First-principles data

CaO₆Ta₂ [C2/m] / HSE06 / calculated band gap Eg 5.90 eV [expt.: CaO6Ta2 (phase not stated): band gap 4.0 eV]
Mg2Ru2P [C2/m], neutral O interstitial, 30-atom cell / r2SCAN / mean density of states in a window of roughly ±0.4 eV centred on EF 0.387 states/eV per atom
La2TiIr3Si4 [C222], Zn substituting for Si (site 2 of 3), 1 in 12 / PBEsol / energy of substitution 1.39 eV
GdLa₂O₃(10-10) surface [P-3m1], 12.2 Å slab / PBEsol / calculated band gap Eg 0.00 eV
ScZrInGa [P4mm], (110) surface, 6.5 Å film / r2SCAN / specific surface energy 1.23 J/m²
Nb₃Se₂, 2D sheet / mBEEF (remark: doubtful) / mean density of states in a window of roughly ±0.4 eV centred on EF 0.412 states/eV per atom
Sc4Ir2Si [R-3m], (10-11) surface, 15.4 Å film / HSE06 / mean density of states in a window of roughly ±0.2 eV centred on EF 0.511 states/eV per atom
LaRh₂Ti₂ [I4/mmm], neutral missing Ti atom (v_Ti), 25-atom simulation cell / r2SCAN / mean density of states in a window of roughly ±0.4 eV centred on EF 0.917 states/eV per atom
C₄Ti₂V₃(001) surface [C2/m], 12.7 Å slab / r2SCAN / mean density of states in a window of roughly ±0.2 eV centred on EF 0.570 states/eV per atom
1T-PdSe₂(11-20) surface, 9.4 Å slab / HSE06 (remark: doubtful: it includes the strain energy of another functional's geometry) / specific surface energy 0.50 J/m²
Al₂MnO₈W(010) surface [Cmmm], 9.7 Å slab / AM05 (remark: doubtful: it includes the strain energy of another functional's geometry) / specific surface energy 0.49 J/m²
MnScSi [P4/nmm] / HSE06 (remark: doubtful: it includes the strain energy of another functional's geometry) / E_f -0.42 eV per atom
NaRbSe [P4/nmm], neutral antisite Na on the Rb sublattice (Na_Rb), 24-atom supercell, referenced to the pure elements / WC (remark: doubtful: it includes the strain energy of another functional's geometry) / E_form 0.71 eV
Ge₂Pt₃ [Cmcm], Ta at the Ge position (Ta_Ge) (7-fold site), 1 of 12 replaced / PBEsol / energy of substitution 0.66 eV
AlCo₄Fe₃ [P4/mmm], Zn at the Co position (Zn_Co), 1 of 16 replaced / r2SCAN / mean density of states in a window of roughly ±0.4 eV centred on EF 0.281 states/eV per atom / spin polarisation near the Fermi level 0.34 % / total spin magnetic moment of the cell 58.41 μ_B / maximum spin magnetic moment on a single atom 3.015 μ_B
Ag₅Au₃(100) surface [I-4m2], 6.1 Å slab / HSE06 / work function φ 4.35 eV
CrFeSi [F-43m] / r2SCAN / E_f 0.01 eV per atom
orthorhombic InS, Rh at the In position (Rh_In), 25% Rh doping / PBEsol+DMFT / max. long-lived d moment (PM state) 0.121 μ_B / instantaneous d-shell moment (maximum over sites) 1.228 μ_B
BeCdHgTe₄Zn [I-4] / HSE06 / atomic volume 29.9 Å3/atom
ordered Ge₀.₂₅Si₀.₇₅ [P3m1], neutral missing Ge atom (v_Ge) (site 2 of 2), Ge-rich case, periodic cell with 32 atoms / r2SCAN / E_form 3.55 eV
Ca₃GaO [Pm-3m], Si at the Ga position (Si_Ga), 1 of 7 replaced / r2SCAN / mean density of states in a window of roughly ±0.4 eV centred on EF 0.488 states/eV per atom
PtTa [P4/nmm], Co at the Pt position (Co_Pt), 1 of 16 replaced / PET-OMat-S (machine-learned potential) / energy of substitution 1.15 eV
ordered Mg₀.₅Zn₀.₅Ge₂O₅ [C2] / r2SCAN / E_f -1.96 eV per atom
Ni₂RuW [I4/mmm] / r2SCAN / cell length a 3.644 angstrom / cell length c 7.547 angstrom / density ρ 13.33 g/cm³ / mean distance to the closest neighbouring atom 2.577 angstrom / minimum nearest-neighbour distance 2.577 angstrom